We ran HSE06 on LiNaCsF3 (I4mm) (remark: doubtful: it includes the strain energy of another functional's geometry) and found that its energy of mixing ΔE_mix (reference states: CsNa2F3 and CsLi2F3, both in space group Immm) is 11.47 meV atom⁻¹.